First-principles data

Calculations on C on Si's site near the interface of nitrided SiO2 on the polar faces of 4H-SiC (0.7 Å into the 4H-SiC from interface 1, the Si face, (0001), of 4H-SiC against nitrided SiO2) with HISS (remark: one site in one model; shallow levels aren't counted) yield a stable charge with the Fermi level at the VBM of 4H-SiC of 1 e and a stable charge with the Fermi level at the CBM of 4H-SiC of -2 e.